| Compound | Space group | Method | Shortest distance from Al to its first shell of neighbours [Å] | Longest distance from Al to its first shell of neighbours [Å] |
|---|---|---|---|---|
| Al3CuIn2O8 | #8 | DFT (PBE) | 1.790 | 1.996 |
| Al5CuNi2Ru2 | #10 | DFT (PBEsol) | 2.473 | 3.098 |
| AlGaLa2O6 | #12 | DFT (LDA) | 1.884 | 1.885 |